Computed values

formula & space group & theory & remark & formation energy referenced to the R3m phases of GaAlN$_{2}$ and ScAlN$_{2}$ [meV per atom] \\
\hline
ScGa2Al3N6 & Cm & DFT-PBE & doubtful: it includes the strain energy of another functional's geometry & 13.78 \\